{"formula": "monolayer of MoS2", "case": "one impact of a neutral 25 eV Cl atom, incident along the normal, on a line that passes 1.44 Å from S at the top and 1.89 Å from S at the top, slab at 0 K, at the moment of the greatest force on the projectile", "xc": "r²SCAN+rVV10 on r²SCAN geometries", "remark": "not checked against measurements; one trajectory, not a mean", "potential energy (relative to the slab at rest and the projectile far away) [eV]": 9.65}
{"formula": "amorphous SiO2 bearing F, in a rearranged configuration", "case": "one impact of a neutral 25 eV Xe atom, perpendicular impact, aimed 0.56 Å laterally from a F atom 1.4 Å beneath the top and 0.92 Å from a Si atom 2.3 Å beneath the top, 0 K slab, at the instant of greatest force on the projectile", "xc": "HSE06 on r²SCAN geometries", "remark": "not checked against measurements; one trajectory, not a mean; a learned potential made the glass", "potential energy (relative to the slab at rest and the projectile far away) [eV]": 4.46}
{"formula": "free h-BN monolayer in vacuum", "case": "one impact of a neutral 50 eV Ar atom, incident at 30° from the normal, on a line that passes 1.01 Å from N at the top and 0.24 Å from B at the top, slab at 0 K, at the moment of the greatest force on the projectile", "xc": "RPBE on r²SCAN geometries", "remark": "not checked against measurements; one trajectory, not a mean", "potential energy (relative to the slab at rest and the projectile far away) [eV]": 17.11}
{"formula": "dimerized Si(100) (2×1) with a single H chemisorbed on every dimer atom", "case": "one impact of a neutral 25 eV Kr atom, incident along the surface normal, on a trajectory passing 1.92 Å from the Si atom 1.2 Å below the top and 0.14 Å from the Si atom 2.5 Å below the top, substrate at 0 K, at the moment of maximum force on the projectile", "xc": "RPBE on r²SCAN geometries", "remark": "not checked against measurements; one trajectory, not a mean", "potential energy (relative to the slab at rest and the projectile far away) [eV]": 11.66}